RbSc₂Hf₅N₈ (#166)
functional: r²SCAN
ρ_calc: 9.75 g/cm^3
energy relative to competing phases: 16 meV atom⁻¹
E_coh: 6.80 eV atom⁻¹
density of states at the Fermi level: 0.19 per eV per atom

W₂Au (#67)
functional: OFR2
ρ_calc: 19.36 g/cm^3
density of states at the Fermi level: 0.49 per eV per atom

NaNpO4 (Cmmm)
functional: r²SCAN
ρ_calc: 6.30 g/cm^3
energy relative to competing phases: 68 meV atom⁻¹
E_coh: 5.34 eV atom⁻¹

Sc3AlO6 (Ia-3)
functional: r²SCAN
ρ_calc: 3.87 g/cm^3
energy relative to competing phases: 62 meV atom⁻¹
E_coh: 6.93 eV atom⁻¹